Calculated properties

| Compound | Symmetry | Theory | Result |
|---|---|---|---|
| AgBaTeF | P4/nmm, #129 | r2SCAN | magnetic moment 0.0 μB/atom |
| PtCoNaO4 | Imma, #74 | r2SCAN | shear modulus G 53 GPa; E 144 GPa |
| MnZn4O5 | I-4m2, #119 | r2SCAN+U | volume 12 Å³ per atom |
| ordered Sn0.125Ge0.375Si0.5 | I-42m, #121 | r2SCAN | magnetic moment 0.0 μB/atom |